Simulation summary

Formula, Symmetry, System, Method, Remark, "Local magnetic moment on the Pt atom in charge state +2, within its PAW sphere [Bohr magnetons]"
Pb2ZrTiO6, R3m, zirconium-site platinum (PtZr), r²SCAN, the spin is unsure, 0.50